DFT results

Compound	Symmetry	Functional	Result
Pb5S2Se2Te	R3m, no. 160	DFT (LDA)	calculated minimum vertical band gap 0.455 eV
TiHf2N	Immm, no. 71	DFT-r2SCAN	polycrystalline transverse sound velocity 2.895 km s⁻¹; Debye temperature (elastic) 379.0 K